First-principles data

We ran DFT-HSE06 on the Ca–In complex (Ca(Ga)–In(Ga)) in hexagonal GaN (charge 0, spin 1/2, about C1 symmetry, nucleus: Ga with 4 N at 1.92 to 1.98 Å, 1.98 Å from the atom with the most spin) (remark: the isotropic part lacks core polarization) and found that its isotropic hyperfine parameter a(⁶⁹Ga) is -81.5 MHz and its b(⁶⁹Ga) (axial hf term, A∥ = a + 2b) is -2.07 MHz.